Formula & Space group & Theory & Maximum on-site magnetic moment [μB] & net magnetization [T] & Magnitude of the spin polarisation of the Fermi-level density of states [%] & FM stabilisation energy against the most favourable competing order [meV per magnetic atom] \\
\hline
BaTi3Ga5 & P6/mmm & r²SCAN & 0.85 & 0.23 & 18 & 30 \\